Calculated properties

Ga4SnO7 (space group Pc) | MACE-MPA-0+D3(BJ) (machine-learned potential) (remark: without LO-TO splitting) | top zone-centre optical mode 713 cm⁻¹
BiCdSeS (space group R3m) | PET-OMat-S (machine-learned potential) (remark: without LO-TO splitting) | top zone-centre optical mode 169 cm⁻¹
Ge5C3 (space group P-43m) | r²SCAN (remark: without LO-TO splitting) | top zone-centre optical mode 616 cm⁻¹
Mn6Te5S (space group R32) | SevenNet-0 (machine-learned potential) (remark: not the ground state; without LO-TO splitting) | top zone-centre optical mode 175 cm⁻¹
C2H2N6O4 (space group P21/c), at 3 GPa | rVV10 (remark: without LO-TO splitting) | top zone-centre optical mode 3120 cm⁻¹
Pt5Co (space group C2/m) | EAM (force field) (remark: without LO-TO splitting) | top zone-centre optical mode 215 cm⁻¹
InBP2 (space group P-4m2) | MACE-MPA-0 (machine-learned potential) (remark: without LO-TO splitting) | top zone-centre optical mode 460 cm⁻¹
Li5HF4 (space group R-3m) | LDA (remark: without LO-TO splitting) | top zone-centre optical mode 1107 cm⁻¹
TiAuTl2 (space group P4/mmm) | MACE-MPA-0 (machine-learned potential) (remark: without LO-TO splitting) | top zone-centre optical mode 154 cm⁻¹
Cd2Pb3Te5 (space group R-3m) | PET-OMat-S (machine-learned potential) (remark: without LO-TO splitting) | top zone-centre optical mode 118 cm⁻¹
Ga2Cr5C3 (space group R-3m) | MACE-MPA-0 (machine-learned potential) (remark: without LO-TO splitting) | top zone-centre optical mode 611 cm⁻¹
RuFeCe2Si2 (space group P-4m2) | MACE-MPA-0 (machine-learned potential) (remark: without LO-TO splitting) | top zone-centre optical mode 352 cm⁻¹